Simulation summary

1. monoclinic Sc3Co6In2Ga [No. 12]: r2SCAN mean distance from the Ga site to its 14 nearest neighbours 2.787 Å